Computed values

compound	symmetry	case	functional	remark	result
FeCuCaP$_{2}$	I$\bar{4}$m2	-	HSE	not the ground state; doubtful: it includes the strain energy of another functional's geometry	formation energy from the elements -0.6 eV/atom
MoWS$_{3}$Se	-	nanosheet, uniaxial ΔL/L$_{0}$ = -2% along the in-plane direction orthogonal to a shortest lattice vector	r²SCAN	-	conduction-band effective mass 0.42 m_0